First-principles data

| formula | symmetry | method | remark | magnetization M [μB/atom] |
|---|---|---|---|---|
| Fe$_{2}$B$_{2}$O$_{5}$ | P$\bar{1}$, No. 2 | r2SCAN+rVV10 | in its own antiferromagnetic order | 0.00 |